DFT results

Within r2SCAN meta-GGA, Sc2ZrAg2Cd (space group P4/mmm) (remark: the magnetic order is undecided) is found to have a magnetization M of 0.0 μB/atom.
Within HSE06 hybrid DFT, hexagonal BaGa(BO3)F2 (space group P63/m) is found to have a calculated VBM–CBM gap of 7.2 eV.